{"formula": "orthorhombic gallium tantalate (GaTaO4)", "sg": "Pbcn", "xc": "HISS", "computed smallest direct gap [eV]": 5.556}
{"formula": "K2Li2SnTe4", "sg": "Fmm2", "case": "(110) surface, 13.0 Å film", "xc": "PBEsol", "computed smallest direct gap [eV]": 1.269}